- Cr₂PBr₂I (space group Pmm2), alternating spin-up and spin-down (110) planes: rev-vdW-DF2 D(E) averaged from about 0.4 eV below to about 0.4 eV above EF 0.536 states/eV per atom, maximum local spin moment 2.954 μ_B, total energy with respect to the ferromagnetically initialized calculation 166.1 meV per Cr atom
- ordered Ge₀.₅Si₄.₅C (space group P3m1): GFN1-xTB (tight binding) D(E) averaged from about 0.4 eV below to about 0.4 eV above EF 0.073 states/eV per atom
- Ta₅NbN₆ (space group Cm), (010) biaxial strain, ε∥ = +1%, ε⊥ = 0: revTPSS D(E) averaged from about 0.4 eV below to about 0.4 eV above EF 0.117 states/eV per atom
- Co₅Ni₂SiGe₃ (space group P6̄m2), at 6 gigapascals: PBEsol D(E) averaged from about 0.4 eV below to about 0.4 eV above EF 0.840 states/eV per atom, degree of spin polarisation around EF -24.47 %, maximum local spin moment 0.881 μ_B
- NbMo₇N₈ (space group P3m1), -3% axial strain in the [0001] direction: PBEsol D(E) averaged from about 0.4 eV below to about 0.4 eV above EF 0.413 states/eV per atom, strain energy 18.22 meV/atom, uniaxial stress σ (positive in tension) -19.22 GPa
- V6CN5 (space group P2/m), -1% biaxial strain in the (001) plane: r2SCAN D(E) averaged from about 0.4 eV below to about 0.4 eV above EF 0.749 states/eV per atom, strain energy 3.483 meV/atom, mean biaxial stress (tension positive) -6.214 GPa
- CrTiCN (space group Cm), biaxially strained by +1.2% in the (001) plane: PBEsol D(E) averaged from about 0.4 eV below to about 0.4 eV above EF 0.377 states/eV per atom, maximum local spin moment 1.554 μ_B, strain energy 4.655 meV/atom, mean biaxial stress (tension positive) 7.043 GPa
- Si₇C₉ (space group Pmm2), at 2 gigapascals: LDA D(E) averaged from about 0.4 eV below to about 0.4 eV above EF 0.062 states/eV per atom
- TiVO4 (space group P21/c), -2.4% uniaxial strain along [100], other dimensions held: PBE D(E) averaged from about 0.4 eV below to about 0.4 eV above EF 0.416 states/eV per atom, degree of spin polarisation around EF 88.37 %, maximum local spin moment 0.930 μ_B, strain energy 6.688 meV/atom, uniaxial stress σ (positive in tension) -8.237 GPa
- Ta₂Mo₂SeTe₇ (space group Pm), biaxially strained by +0.75% in the (001) plane: r2SCAN+SOC D(E) averaged from about 0.4 eV below to about 0.4 eV above EF 0.419 states/eV per atom
- Ga₃B₃N₅As (space group P3m1), biaxially strained by -2.4% in the (0001) plane: LDA (remark: doubtful) D(E) averaged from about 0.4 eV below to about 0.4 eV above EF 0.116 states/eV per atom
- CsBiRe2O8 (space group P-3m1): LDA D(E) averaged from about 0.4 eV below to about 0.4 eV above EF 0.446 states/eV per atom
- Ag₅Cu₂Al₅ (space group P3m1), lattice parameters set to Ag₅Cu₂In₅ values: LDA (remark: doubtful: a control may not isolate what it is meant to, or may not be quite as described) D(E) averaged from about 0.4 eV below to about 0.4 eV above EF 0.363 states/eV per atom
- Ti₂Sn₂S₅Te₃ (space group Pm), biaxially strained by -2.4% in the (001) plane: LDA D(E) averaged from about 0.4 eV below to about 0.4 eV above EF 0.364 states/eV per atom
- VTaO₄ (space group I4₁md), (001) biaxial strain, ε∥ = +2%, ε⊥ = 0: LDA D(E) averaged from about 0.4 eV below to about 0.4 eV above EF 0.391 states/eV per atom, degree of spin polarisation around EF 89.36 %, maximum local spin moment 1.729 μ_B
- CuGaSeTe (space group Cm): TPSS D(E) averaged from about 0.4 eV below to about 0.4 eV above EF 0.435 states/eV per atom
- WMo₂VSe₈ (space group Pm): optB88-vdW D(E) averaged from about 0.4 eV below to about 0.4 eV above EF 0.391 states/eV per atom
- FeGe₂ (iron digermanide) (space group Fmmm), biaxially strained by -1% in the (001) plane: PBEsol D(E) averaged from about 0.4 eV below to about 0.4 eV above EF 0.496 states/eV per atom, maximum local spin moment 1.211 μ_B, strain energy 3.040 meV/atom, mean biaxial stress (tension positive) -3.335 GPa [measured: unstrained FeGe2 (I4/mcm): ordered moment = 1 μB (for Fe, 4.2 K, approximate)]
- Ba2Pd7Hg3O14 (space group C2/m): WC D(E) averaged from about 0.4 eV below to about 0.4 eV above EF 0.187 states/eV per atom
- ordered TiSe₀.₅Te₁.₅ (space group P3̄m1): LDA D(E) averaged from about 0.4 eV below to about 0.4 eV above EF 0.700 states/eV per atom
- NbZr₂TiO₈ (space group I4̄): r2SCAN (remark: doubtful) D(E) averaged from about 0.4 eV below to about 0.4 eV above EF 0.368 states/eV per atom
- Pb₃C₂Ge (space group P3m1), at 2 gigapascals: PBEsol D(E) averaged from about 0.4 eV below to about 0.4 eV above EF 0.241 states/eV per atom
- Ti4Si3Ge (space group Pmmm), +1% biaxial strain in the (010) plane: PBEsol D(E) averaged from about 0.4 eV below to about 0.4 eV above EF 0.595 states/eV per atom, mean biaxial stress (tension positive) 2.151 GPa
- WTiSi₂ (space group Pm), +1.6% strain along the [100] axis, no transverse cell relaxation: PBE D(E) averaged from about 0.4 eV below to about 0.4 eV above EF 0.565 states/eV per atom